Simulation summary

With r2SCAN, we obtain for PtAl2 (Fm-3m) (fluorite phase, constant 2 GPa hydrostatic tensile prestress, uniaxial tension along [111] with all other stresses relaxed, stress and strain measured from the prestressed state) a H(ε = 1%) − H(ε = 0) in tension of 0.7 meV/atom, a H(ε = 2.5%) − H(ε = 0) in tension of 4.3 meV/atom, a H(ε = 5%) − H(ε = 0) in tension of 16.4 meV/atom, a H(ε = 7.5%) − H(ε = 0) in tension of 35.6 meV/atom, a H(ε = 10%) − H(ε = 0) in tension of 60.4 meV/atom and a H(ε = 12.5%) − H(ε = 0) in tension of 89.4 meV/atom. Calculations on Al3Sc (Pm-3m) (L12 structure, under a constant hydrostatic tension of 2 GPa, in shear on (111) along [11-2], other stresses relaxed, stress and strain counted from the hydrostatic state) with r2SCAN yield an enthalpy change on shearing to 1.4% strain at constant pressure of 0.8 meV/atom, an enthalpy change on shearing to 3.5% strain at constant pressure of 5.1 meV/atom, an enthalpy change on shearing to 7% strain at constant pressure of 19.4 meV/atom, an enthalpy change on shearing to 10.5% strain at constant pressure of 39.8 meV/atom, an enthalpy change on shearing to 12.2% strain at constant pressure of 51.1 meV/atom and an enthalpy change on shearing to 14% strain at constant pressure of 62.5 meV/atom. Calculations on RuSi (Pm-3m) (pulled along [111] under a steady isostatic pressure of 8 GPa, otherwise free to deform, stress and strain zeroed after pressurization) with r2SCAN (remark: past the first instability in r2SCAN) yield a H(ε = 25%) − H(ε = 0) in tension of 326.7 meV/atom, a H(ε = 27.5%) − H(ε = 0) in tension of 368.1 meV/atom, a H(ε = 30%) − H(ε = 0) in tension of 408.8 meV/atom and a H(ε = 32.5%) − H(ε = 0) in tension of 448.4 meV/atom. Calculations on CoAl (Pm-3m) (under a constant hydrostatic pressure of 4 GPa, in tension along [111], other stresses relaxed, stress and strain counted from the hydrostatic state) with r2SCAN (remark: run without spin, though a magnetic state lies lower at the highest stress) yield a H(ε = 15%) − H(ε = 0) in tension of 201.9 meV/atom, a H(ε = 17.5%) − H(ε = 0) in tension of 255.9 meV/atom, a H(ε = 20%) − H(ε = 0) in tension of 311.5 meV/atom, a H(ε = 22.5%) − H(ε = 0) in tension of 368.0 meV/atom, a H(ε = 25%) − H(ε = 0) in tension of 424.6 meV/atom and a H(ε = 27.5%) − H(ε = 0) in tension of 480.9 meV/atom. Calculations on NbAl3 (I4/mmm) (TiAl3-type (D022) structure, pulled in tension along [001] under a constant hydrostatic tension of 2 GPa, other stresses allowed to relax, stress and strain zeroed at the hydrostatic state) with r2SCAN (remark: past the first instability in r2SCAN) yield a H(ε = 17.5%) − H(ε = 0) in tension of 299.9 meV/atom, a H(ε = 20%) − H(ε = 0) in tension of 371.3 meV/atom, a H(ε = 22.5%) − H(ε = 0) in tension of 444.6 meV/atom, a H(ε = 25%) − H(ε = 0) in tension of 518.6 meV/atom, a H(ε = 27.5%) − H(ε = 0) in tension of 591.9 meV/atom and a H(ε = 30%) − H(ε = 0) in tension of 663.7 meV/atom.